First-principles data

Crystal  System  Functional  Remark  Result
one CH₄ molecule on freestanding h-BN monolayer with a 13-atom hole formed by removing the three rings about one B, its 9 dangling-bond rim atoms each capped by one H  in its physisorption well on the way out  HSE06-D3(BJ) on r2SCAN+rVV10 geometries  -  calculated HOMO–LUMO gap at the Γ point in a periodic sheet of 92 atoms 5.68 eV
one S atom on free-standing monolayer h-BN with a four-atom hole (one B and its three neighbours)  where the atom lands  HSE06-D3(BJ) on r2SCAN+rVV10 geometries  bonds of the sheet break open  calculated HOMO–LUMO gap at the Γ point in a periodic sheet of 68 atoms 4.45 eV